We ran SCAN on Ag2CuSn (P3m1) (remark: doubtful) and found that its near-Fermi-level density of states (DOS, window half-width ≈ 0.2 eV) is 0.303 states/eV per atom.
We ran TPSS on BiAlO3 (R3m) and found that its atomic volume is 11.2 A^3/atom.
When InGaAlP3 (P3m1) is calculated with HSE03, the calculated electronic band gap is 1.81 eV.
We ran MACE-MPA-0 (machine-learned potential) on V2CrO6 (I-42m) and found that its C44 is 13.56 GPa and its νH is 0.404.
When Ba2ZrTiO6 (P4mm) is calculated with HSE06, the calculated lowest direct bandgap is 4.025 eV.
When AgCuAl2 (P-6m2) (-1.5% biaxial strain in the (0001) plane, other dimensions held) is calculated with PBEsol (remark: doubtful), the strain energy Es is 5.615 meV per atom.
We ran r2SCAN+D3(BJ) on AgNS2 (Imm2) (under an applied pressure of 2 GPa) and found that its atomic volume is 16.6 A^3/atom.
We ran rVV10 on MnSbS3 (R-3) (-1.6% isotropic strain within the (0001) plane) and found that its a-axis length is 6.336 Å, its lattice constant c is 17.93 Å, its ρ is 4.361 g/cm3, its mean distance to the closest neighbouring atom is 2.409 Å, its shortest S–neighbor distance in the first coordination shell is 2.350 Å and its longest S–neighbour distance in the first coordination sphere is 2.949 Å.